{"formula": "Sb-for-Ge substitution in suspended single-layer GeSe with puckered (phosphorene-like) structure", "xc": "r2SCAN+rVV10", "remark": "such values missed their lab check", "E(+/−) - E_VBM [eV]": 0.89, "E_CBM - E(+/−) [eV]": 0.72, "absolute (+1/-1) transition level (vacuum level = 0) [eV]": -4.10}
{"formula": "rhombohedral germanium(II) telluride", "case": "Re atom occupying a Ge lattice site (Re_Ge)", "xc": "HSE", "remark": "spin-orbit coupling matters here, and is left out; less sure for a partly filled d or f shell; a charge may not be stable; this method missed its lab check", "E(2+/+) - E_VBM [eV]": 0.17, "E_CBM - E(2+/+) [eV]": 0.56, "E(+/0) - E_VBM [eV]": 0.34, "E_CBM - E(+/0) [eV]": 0.39, "E(0/−) - E_VBM [eV]": 0.58, "E_CBM - E(0/−) [eV]": 0.15}
{"formula": "tetragonal lead(II) titanate", "sg": "P4mm, tetragonal", "case": "S atom occupying an O lattice site (S_O), site 1b, first coordination shell 1 × Ti, average site–Ti distance 1.76 Å", "xc": "DD-RSH-CAM", "remark": "an unsure finite-size correction", "E(6+/0) - E_VBM [eV]": 0.83, "E_CBM - E(6+/0) [eV]": 3.05}
{"formula": "zinc-blende gallium(III) antimonide", "case": "W atom occupying a Ga lattice site (W_Ga)", "xc": "HSE", "remark": "an unsure finite-size correction; spin-orbit coupling matters here, and is left out; less sure for a partly filled d or f shell", "E(+/0) - E_VBM [eV]": 0.36, "E_CBM - E(+/0) [eV]": 0.52}
{"formula": "α-quartz SiO2", "sg": "P3221", "case": "Pd on Si's site, in its lowest form at each charge", "xc": "DD-r2SCAN", "remark": "the spin is unsure; not checked against measurements", "E(0/−) - E_VBM [eV]": 4.05, "∂(ε(0/-1) − E_VBM)/∂P [meV/GPa]": 79, "∂(E_CBM − ε(0/-1))/∂P [meV/GPa]": 50}
{"formula": "in-layer selenium interstitial in freestanding single-layer 2H-WSe2 biaxially stretched by 4%", "xc": "HSE", "remark": "such values missed their lab check", "E(2+/+) - E_VBM [eV]": -0.27, "E_CBM - E(2+/+) [eV]": 1.76, "absolute (+2/+1) transition level (vacuum level = 0) [eV]": -5.87}
{"formula": "Cu_i in amorphous HfO2", "case": "average of the lowest-energy sites of the cells", "xc": "r²SCAN", "remark": "not checked against measurements; a learned potential made the glass; charge or spin leaves the guest in some cells", "E(+/−) - E_VBM [eV]": 3.42}
{"formula": "indium gallium zinc oxide", "sg": "P2/m, monoclinic", "case": "zinc divacancy (v_Zn–v_Zn), cation-ordered supercell, global-minimum configuration found per charge state", "xc": "DD-r2SCAN", "remark": "the pair may not be bound; not checked against measurements", "E(−/3−) - E_VBM [eV]": 2.41, "∂(ε(-1/-3) − E_VBM)/∂P [meV/GPa]": -2, "∂(E_CBM − ε(-1/-3))/∂P [meV/GPa]": 25}
{"formula": "cubic boron nitride", "case": "pair made of a missing B atom and a C atom occupying a N lattice site (v_B–C_N), minimum-energy configuration at every charge state", "xc": "HSE", "remark": "not checked against measurements", "E(0/−) - E_VBM [eV]": 2.09, "∂(ε(0/-1) − E_VBM)/∂P [meV/GPa]": 1, "∂(E_CBM − ε(0/-1))/∂P [meV/GPa]": 3}
{"formula": "diamond cubic elemental silicon", "sg": "Fd-3m, cubic", "case": "C-vacancy complex (v_Si–C_Si), minimum-energy configuration at every charge state", "xc": "r²SCAN", "remark": "the spin is unsure", "E(0/−) - E_VBM [eV]": 0.42, "∂(ε(0/-1) − E_VBM)/∂P [meV/GPa]": -17, "∂(E_CBM − ε(0/-1))/∂P [meV/GPa]": -1}
{"formula": "sphalerite zinc monoselenide", "case": "N atom occupying a Se lattice site (N_Se)", "xc": "DD-RSH-CAM", "remark": "this method missed its lab check", "E(0/−) - E_VBM [eV]": 0.29, "E_CBM - E(0/−) [eV]": 2.79, "experimental value": "ZnSe (F-43m): defect level above the valence band 103 meV (for N, acceptor, ion-implanted, photoluminescence), defect level above the valence band 110 meV (for N, acceptor, N on Se site)"}
{"formula": "chlorine atom replacing sulfur in a free-standing 1T-SnS2 monolayer", "xc": "HSE", "remark": "depends on the cell's size; such values missed their lab check", "E(0/−) - E_VBM [eV]": 2.58, "E_CBM - E(0/−) [eV]": -0.06, "absolute (0/-1) transition level (vacuum level = 0) [eV]": -4.86}
{"formula": "zinc-blende indium monoarsenide", "sg": "F-43m, cubic", "case": "Pt interstitial defect (Pt_i)", "xc": "HSE", "remark": "a lower state may be missing; spin-orbit coupling matters here, and is left out; less sure for a partly filled d or f shell; this method missed its lab check", "E(+/0) - E_VBM [eV]": 0.26, "E_CBM - E(+/0) [eV]": 0.17}
{"formula": "magnesium monoxide", "sg": "Fm-3m, cubic", "case": "Cl atom occupying an O lattice site (Cl_O)", "xc": "DD-RSH-CAM + a hydrogenic model with r2SCAN's band mass", "remark": "the host's gap may be too wide; this method missed its lab check", "E(+/0) - E_VBM [eV]": 8.47, "E_CBM - E(+/0) [eV]": 0.05}
{"formula": "substitutional H on the P site in freestanding single-layer black phosphorus", "xc": "dielectric-dependent range-separated hybrid r2SCAN", "remark": "such values missed their lab check", "E(0/−) - E_VBM [eV]": 2.02, "E_CBM - E(0/−) [eV]": 0.13, "absolute (0/-1) transition level (vacuum level = 0) [eV]": -3.73}
{"formula": "monoclinic zirconium(IV) oxide", "sg": "P21/c, monoclinic", "case": "Co interstitial defect (Co_i)", "xc": "r2SCAN with HSE06 band edges", "remark": "a lower state may be missing; less sure for a partly filled d or f shell; the host's gap may be too narrow", "E(3+/2+) - E_VBM [eV]": 1.36, "E_CBM - E(3+/2+) [eV]": 3.84, "E(2+/+) - E_VBM [eV]": 3.06, "E_CBM - E(2+/+) [eV]": 2.14, "E(+/0) - E_VBM [eV]": 4.00, "E_CBM - E(+/0) [eV]": 1.21}